First-principles data

Crystal  Space group  System  Theory  Result
BiSb3Te6  R3m  n-type conduction  HSE06 + SOC  maximum S²σ/τ at room temperature for abs(S) ≥ 100 μV/K 2.5 ×10¹⁰ W/(m K² s); maximum S²σ/τ at 600 K for abs(S) ≥ 100 μV/K 7.4 ×10¹⁰ W/(m K² s); maximum S²σ/τ at 900 K for abs(S) ≥ 100 μV/K 14 ×10¹⁰ W/(m K² s)
K3Ag3HgCl8 (potassium silver mercury chloride)  R-3m  -  r²SCAN+rVV10  main component Vzz of the EFG tensor at Hg 4.48 ×10²¹ V/m²; η of the EFG at Hg 0.00; Hg quadrupolar coupling constant CQ (absolute value) 41.9 MHz; Hg NQR frequency ν_NQR (highest line) 21.0 MHz
La2NiAuN (lanthanum nickel gold nitride)  P4/mmm  197Au Mössbauer spectroscopy  r2SCAN  electric quadrupole splitting at the gold nucleus -0.07 mm/s
Ba2AgP3  Fmmm  -  r²SCAN+rVV10  total magnetic moment per atom 0.00 μB/atom